Calculated properties

compound, space group, method, average volume per atom [Å³ per atom]
ZnCrF6 (zinc chromium fluoride), "R-3, #148", MACE-MPA-0 (machine-learned potential), 13.7
Al2CS, I-42d, optB88-vdW, 15.4